[PET-OMat-S (machine-learned potential)] (112̄0)-oriented Pb₄SnSeTe₄ surface [R3̄m, #166], 6.7 Å slab: surface energy = 0.40 J/m2
[PBEsol] Ag7Cu2 [P-3m1], (10-11) surface, 9.7 Å film: surface energy = 1.15 J/m2
[WC] (110)-oriented LaAgInGa surface [F4̄3m, #216], 12.6 Å slab (remark: doubtful: it includes the strain energy of another functional's geometry): surface energy = 0.93 J/m2
[SOGGA] (001)-oriented CoNi₂Al₄ surface [C2/m, #12], 12.4 Å slab (remark: doubtful: it includes the strain energy of another functional's geometry): surface energy = 2.66 J/m2
[SOGGA] (100)-oriented CoPtPdNi surface [I4̄m2, #119], 7.5 Å slab (remark: doubtful: it includes the strain energy of another functional's geometry): surface energy = 2.48 J/m2
[r2SCAN] Hf2MnRh [Fm-3m], (110) surface, 4.5 Å film (remark: doubtful: it includes the strain energy of another functional's geometry): surface energy = 1.96 J/m2
[vdW-DF3-opt2] (100)-oriented CaBiS₂Br surface [C2/m, #12], 13.2 Å slab (remark: doubtful: it includes the strain energy of another functional's geometry): surface energy = 0.46 J/m2
[MEAM (force field)] (100)-oriented Mn₂Fe₅Co surface [I4mm, #107], 5.9 Å slab: surface energy = 2.08 J/m2